NaK₂Sb [#216] by HSE06 -> calculated direct band gap 1.44 eV
LaTlO₂ [#166] by HSE06 -> calculated direct band gap 2.83 eV
AgKS [#63] by HSE06 -> calculated direct band gap 3.49 eV
Fe₃Co₆Ge₃O₁₆ [#160] by r2SCAN+U -> calculated direct band gap 1.04 eV
Cs2Co2O5 [R-3] by r2SCAN -> calculated direct band gap 1.28 eV
ZrLa₂BaO₆ [#148] by HSE06 -> calculated direct band gap 5.48 eV
vacancy-ordered double perovskite HfCs₂Br₆ [#225] by PBE -> calculated direct band gap 3.33 eV
VI₂ [#60] by HSE06 -> calculated direct band gap 3.11 eV